Compound & Space group & Functional & Enthalpy of formation [eV/atom] \\
\hline
Cs5K4As3 & P-3m1 & r2SCAN+rVV10 & -0.47 \\
LuZnSi & P$\bar{6}$m2, hexagonal & DFT-r2SCAN & -0.62 \\